[HSE06 (partly with r2SCAN force constants) + T-matrix and Boltzmann transport] gallium(III) nitride, Cd substituting for Ga, N_defect = 1e20 cm^-3, charge state -1, free-carrier scattering omitted (remark: the same calculation in r2SCAN missed its lab check on dopants that give free carriers; the defect's scattering is probably a little low): mean phonon-defect scattering rate from the force-constant change alone (1 THz) = 0.038 ns⁻¹, mean phonon-defect scattering rate from the force-constant change alone (1.5 THz) = 0.20 ns⁻¹, mean phonon-defect scattering rate from the force-constant change alone (2 THz) = 0.72 ns⁻¹, mean phonon-defect scattering rate from the force-constant change alone (3 THz) = 7.9 ns⁻¹, mean phonon-defect scattering rate from the force-constant change alone (4 THz) = 80 ns⁻¹, mean phonon-defect scattering rate from the force-constant change alone (6 THz) = 35 ns⁻¹